Calculated properties

According to HSE06, a Be dopant on an Al site next to a Si dopant on an Al site (Be_Al–Si_Al) in aluminum nitride AlN (charge +1, spin 1/2, about Cs symmetry, nucleus: Al with 4 N at 1.87 to 1.89 Å, 1.89 Å from the atom with the most spin) has a ²⁷Al CQ of 4.40 MHz, a η_EFG of 0.03, a site spin magnetisation (Voronoi-cell integration) of 0.000 electrons, a net s-electron spin within the atom's projector augmented-wave sphere of -0.003 electrons, a p-orbital spin population in the atom's PAW sphere of -0.005 electrons and a d-projected spin magnetization within the atom's PAW sphere of 0.004 electrons.